Compound  Symmetry  Method  Average distance from the Nb site to its 8 nearest neighbors [Å]
NbW4  C2/m  PBEsol  2.757
ordered Ta0.5Nb0.5Mo  P2/m  PBE  2.796
MoNbTe4  P21/m  rVV10  2.908